- Ba₂GaTaO₆ (P4/mmm): GGA-PBE V/N 14 Å^3/atom